Computed values

Crystal, Space group, Functional, Remark, Result
BaS₃Te, Pnma, r2SCAN+rVV10 shifted to the HSE06 gap, -, index of refraction along a at a wavelength of 589 nm 2.60; refractive index for 589 nm light polarised parallel to the b-axis 2.85; refractive index at 589 nm for light polarized along c 2.79
CoN (cobalt mononitride), F-43m, r2SCAN, "With all its spins parallel, the crystal lies 37 meV per spin above this order in r2SCAN, which is far less than in the model. So its spins don't follow the model, and none of these values can be relied on", mean combined spin moment of each Co atom and the polarization it induces 1.18 Bohr magnetons